First-principles data

Cu(001) on TiO2(110) (rutile structure) / r2SCAN+rVV10 (remark: this method failed a lab check: a work of adhesion's change between two substrates) / work of separation 1.12 J/m² / work of adhesion (at most twice the metal's surface energy) 1.12 J/m² / contact angle 116 degrees
divanadium pentoxide (Cmcm), point defect Mo_{V}, in equilibrium with the phases into which the crystal would decompose / r2SCAN+rVV10 with HSE06 band edges (remark: further charges may be stable) / formation energy with Fermi level in mid gap 0.14 eV
4H-SiC with an a-Ti0.8Sr0.2O1.8 overlayer / r2SCAN with hybrid band edges (remark: a learned potential made the glass; this method failed a lab check: barrier for electrons) / electron barrier -0.172 eV
Sc2HfCo3 (P-3m1) / r2SCAN+SOC / orbital moments (spins along c, Hf) -0.001 μB
clinoenstatite (magnesium metasilicate), point defect Ni_{Mg}, site 4e at 0.25 0.65 0.47 / r2SCAN with HSE06 band edges (remark: further charges may be stable) / transition level above valence band (+2/+1) 0.35 eV
Ca3Mg2Cu (Cmcm) / r2SCAN / field gradient Vzz (Mg) -0.78 ×10²¹ V/m² / field gradient's asymmetry (Mg) 0.57 / quadrupole coupling size (Mg) 3.76 MHz / highest NQR line (Mg) 1.07 MHz / field gradient Vzz (Cu) -2.73 ×10²¹ V/m² / field gradient's asymmetry (Cu) 0.11
LiSiON (Pca21) / r2SCAN (remark: signs depend on the cell's orientation) / electrons' part of the Pockels coefficient (r33) -0.08 pm/V / electrons' part of the Pockels coefficient (r13) -0.11 pm/V / electrons' part of the Pockels coefficient (r51) -0.11 pm/V
Fr2AuI7 (I4/mmm), 197Au Mössbauer spectrum / r2SCAN+rVV10 / quadrupole splitting (Au) 1.34 mm/s / field gradient Vzz (Au) 12.6 ×10²¹ V/m² / field gradient's asymmetry (Au) 0.00
As2TeSe2 (C2/m), point defect V_{Te} / r2SCAN+rVV10 with HSE06 band edges (remark: further charges may be stable; From another starting structure this defect rearranged the whole cell, so a lower form exists, its energies are upper limits, and its levels may be wrong. But that is only a suspicion, since that run was in the first supercell, whose crystal had moved, and may have been on another site) / transition level above valence band (+2/0) 0.44 eV / transition level below conduction band (+2/0) 0.56 eV
Sr2CaPuO6 (P21/c) / r2SCAN+U / sizes of spin moments (with spin-orbit coupling, Pu) 0.02 μB / net spin moment (with spin-orbit coupling) 0.01 μB per formula unit
MgCdTe2 (Cm), point defect Cd_{i}, in the growth that favours it most / r2SCAN+rVV10 with HSE06 band edges (remark: further charges may be stable) / formation energy with Fermi level in mid gap 1.21 eV
BaAgCuF6 (P312) / r2SCAN shifted to the HSE06 gap / efficiency of an ideal solar cell 0.5 μm thick by direct absorption 17.3 %
Bi6GeSe10 (R-3m), electrons / r2SCAN+SOC (remark: The undoped crystal's own electrons and holes change the coefficient by 10 μV/K or more up to 10¹⁸ per cm³ at 300 K, up to 10¹⁹ at 600 K and up to 10¹⁹ at 900 K, and the second set's often at heavier doping and lower temperature too. Those values hang on the gap, and on giving electrons and holes the same relaxation time. r2SCAN usually makes a gap too narrow. HSE06 gives these bands a gap of 0.18 eV) / highest power factor over relaxation time (300 K) 1.5 ×10¹⁰ W/(m K² s) / highest power factor over relaxation time (600 K) 5.2 ×10¹⁰ W/(m K² s)
Cr2AlB2 (Cmmm) / r2SCAN / states at the Fermi level per eV per atom of its element (Cr 3d) 0.29 / states at the Fermi level per eV per atom of its element (Al 3p) 0.016 / states at the Fermi level per eV per atom of its element (B 2p) 0.021
Co0.74Zr0.11Al0.1Si0.05 amorphous alloy / r2SCAN (remark: a learned potential made the glass; the density missed its lab check) / mean coordination by solid-angle shells 12.435 / mean bond length by solid-angle shells 2.604 Å
Ca8CuAu2 (Cm) / r2SCAN / field gradient Vzz (Au) -14.8 ×10²¹ V/m² / field gradient's asymmetry (Au) 0.32
Pm-3m YMg(100) on I41md NbAs(001) / r2SCAN+rVV10 (remark: the work of separation and contact potential missed their lab checks) / work of separation 2.44 J/m² / shortest distance across 2.74 Å / contact potential -1.41 eV
Ti2MnIr2AgGa2 (P-4m2) / r2SCAN / Neel temperature 535 K / mean field temperature 678 K / fastest magnon speed 36 km/s / slowest magnon speed 26 km/s
BaPd3In2 (P6/mmm) / r2SCAN / daylight through a 10 nm film 39 %
PtAuBi6 (R-3) / r2SCAN+rVV10 / field gradient Vzz (Pt) 1.64 ×10²¹ V/m² / field gradient's asymmetry (Pt) 0.00 / field gradient Vzz (Au) 11.7 ×10²¹ V/m² / field gradient's asymmetry (Au) 0.00 / quadrupole coupling size (Au) 155 MHz / highest NQR line (Au) 77.6 MHz
CaPtAl2 (Cmcm) / r2SCAN / field gradient Vzz (Pt) 17.1 ×10²¹ V/m² / field gradient's asymmetry (Pt) 0.31
BaGa2Si2O8 (C2/c), point defect V_{O}, site 8f at 0.25 0.12 0.0 / DD-RSH-CAM (remark: further charges may be stable) / transition level above valence band (+2/0) 5.01 eV / transition level below conduction band (+2/0) 3.59 eV
InAlP (In content 50%)/In0.0625Al0.9375As0.9375P0.0625 heterostructure grown on GaAs(110) / HSE06+SOC / electron barrier from the first layer into the second -0.070 eV
monoclinic AlNbO4 (C2/m), Nb on Al's site / r2SCAN with HSE06 band edges / zero phonon line (hole capture at charge +1) 3.51 eV / relaxation energy (hole capture at charge +1) 0.45 eV / mean phonon energy (hole capture at charge +1) 90 meV / emission peak if radiative (hole capture at charge +1) 3.05 eV / emission width at 300 K (hole capture at charge +1) 0.49 eV
Ca2Ir2Al (C2/c) / r2SCAN / field gradient Vzz (Ir) -33.0 ×10²¹ V/m² / field gradient's asymmetry (Ir) 0.24
CaCuPtO4 (C2/c) / r2SCAN / electron density of states mass 7.6 m_e / effective density of conduction states at 300 K 5.3e+20 per cm³ / distance to the next conduction band of its spin 0.02 eV / hole mass 2.9 m_e / hole density of states mass 2.8 m_e / effective density of valence states at 300 K 1.2e+20 per cm³
Ti2Te3 (P21/m) / r2SCAN / spin wave stiffness 270 meV Å² / exchange stiffness 1.7 pJ/m
rhombohedral lanthanum aluminium oxide (R-3c), Sr_{La}–Sr_{La} center / HSE06 (remark: the host may rearrange around Sr_La–Sr_La(+2)) / net spin moment (charge +2) 2 μB
RbCl2F8 (C2/m) / r2SCAN / nearest neighbours (Cl–F) 1.74 Å / nearest neighbours (Rb–F) 3.06 Å
GaN with an a-Ca0.8Si0.2O1.2 overlayer / r2SCAN (remark: a learned potential made the glass) / insulator density 2.894 g/cm³ / insulator's optical permittivity 2.987
Sc3FePd2 (P4/mmm) / r2SCAN / magnon bandwidth 708 meV / spin wave stiffness 1820 meV Å² / exchange stiffness 8.5 pJ/m
La2Ir2Pt2P3 (I-4m2) / r2SCAN / quadrupole coupling size (Ir) 252 MHz / highest NQR line (Ir) 127 MHz